Calculated properties

## rhombohedral Al2Mg3O3N2 (#160)
HSE06+D3 results
V/N: 9.7 Å^3/atom

## Ba39TcBi16O16 (I4/mmm)
r²SCAN+rVV10 results
magnetic moment per atom: 0.00 Bohr magnetons per atom

## tetragonal In2Zn4CuLiTe8 (#111)
HSE results
calculated band gap: 1.82 eV

## Mg3ZnO4 (I4/mmm)
HSE results
V/N: 9.4 Å^3/atom

## orthorhombic AlGdSrO4 (#63)
r²SCAN results
calculated band gap: 3.61 eV

## tetragonal Al2GaTa (#119), (101) surface plane
r²SCAN results
surface energy per unit area: 1.86 J/m²

## triclinic Zr5Ca3O13 (#2), (104) surface plane
r²SCAN results
VBM depth below vacuum: 6.43 eV

## HfZr3O8 (I-42m)
r²SCAN results
static εr: 63.6